Simulation summary

## monoclinic BaSiN2O8 [C2/m, #12]
r²SCAN results
effective mass of electrons: 0.73 m0

## orthorhombic aluminum tetraoxycarbide [Cmc21, #36], uniaxially strained by +0.5% along [001]
DFT-LDA results
remark: doubtful
hole effective mass (harmonic mean over directions): 6.286 m0

## tetragonal PbSiGe6 [I-4, #82]
GGA-PBEsol results
volume per atom: 24 A^3/atom

## tetragonal ordered ZnS0.8Te0.2 [I-4, #82]
DD-RSH-CAM results
theoretical minimum direct band gap: 3.244 eV

## rhombohedral calcium orthotellurate [R-3, #148]
GGA-PBEsol results
heat of formation: -2.5 eV/atom

## Cs2PtF6 [Fm-3m], on the lattice of Cs2NiF6
r²SCAN results
effective mass of electrons: 2.50 m0

## rhombohedral InRu4Nb3 [R-3m, #166], ε_biax = -1.5% in the (0001) plane
MACE-MPA-0 (machine-learned potential) results
strain energy per atom: 7.430 meV atom⁻¹
⟨σ_∥⟩ (tension positive): -4.980 GPa

## monoclinic Ga4In3P6As [Cm, #8], ε_biax = -1.5% in the (100) plane
PET-MAD-S 1.6 (machine-learned potential) results
volume per atom: 22 A^3/atom